Within transition-state theory on ωB97M-V//r2SCAN+rVV10, the reaction O-H* + Ru(EtCp)2 → O-Ru(EtCp)* + EtCpH (Ru(EtCp)2 = bis(ethylcyclopentadienyl)ruthenium) at a full inhibitor layer of bis(dimethylamino)dimethylsilane (bound by SiMe2(NMe2)2 + H* → SiC4H12N* + C2H7N; 0.7 per nm²) on methylated amorphous SiO2 as a model for SiOCH, with 2.8 Si–CH3 nm⁻² and 1.4 OH nm⁻² (surface cell area 1.45 nm², p = 10 Pa) (remark: not checked against measurements; one patch of a glass that a learned potential made; the slab may have a lower form; with estimated vibrations) is found to have an Arrhenius desorption energy E_des of the gaseous product, T = 250 °C of 1.19 eV and a common logarithm of k_des in s⁻¹ for the volatile product at 250 °C of 7.8.